When a-Si0.72Sr0.28O1.72 is calculated with r2SCAN with HSE06's shift (remark: a learned potential made the glass), the calculated Tauc gap is 6.28 eV and the refractive index at 633 nm is 1.556. We ran r2SCAN with HSE06's shift on amorphous Si75Al25 oxide (remark: a learned potential made the glass) and found that its calculated Tauc gap is 6.78 eV and its refractive index at 633 nm is 1.490. When a-Ti0.59Ta0.36Hf0.05O2.18 is calculated with r2SCAN with HSE06's shift (remark: a learned potential made the glass), the calculated Tauc gap is 4.18 eV and the refractive index at 633 nm is 2.301. When amorphous aluminum strontium silicon oxynitride (Al0.72Sr0.17Si0.11O1.033N0.291) is calculated with r2SCAN with HSE06's shift (remark: a learned potential made the glass), the calculated Tauc gap is 4.68 eV and the refractive index at 633 nm is 1.771.